- La3Zn2Sn2 in Immm: DFT (r2SCAN) shear modulus of elasticity 34.8 GPa, Young's modulus (Y) 87.0 GPa, Poisson's ratio 0.25, ρ_calc 6.50 g/cm^3, inverse volume compressibility 57.6 GPa, A^U 0.29
- In4Ca2SrBa in R-3m: DFT (r2SCAN) L* 82, a* coordinate in CIELAB color space 5, CIELAB b* -1, CIELAB chroma 5
- Au6CrMg in P4/mmm: DFT (r2SCAN) magnetization M 0.56 μ_B/atom
- MoMn4Ru in F-43m: DFT (r2SCAN) magnetization M 0.00 μ_B/atom
- Ba2CaO2F2 in I4/mmm: DFT (r2SCAN) enthalpy of formation -3.40 eV/atom
- MnNd4OSe6 in P63mc: DFT (r2SCAN) bulk modulus B 72 GPa
- MnZnCdTe3 in Imm2: r²SCAN+rVV10 shifted to the HSE06 gap refractive index na at 589 nm 2.96, b-axis refractive index at 589 nm 2.97, nc(589 nm) 2.99
- Bi2TlNaCs2 in Ibam: r²SCAN+rVV10 magnitude of the Na quadrupole coupling constant 1.38 MHz, maximum sodium nuclear quadrupole resonance (NQR) frequency 0.740 MHz, electric field gradient Vzz at Tl 5.58 ×10²¹ V/m², EFG asymmetry (Tl) 0.06, electric field gradient Vzz at Bi -64.9 ×10²¹ V/m², EFG asymmetry (Bi) 0.01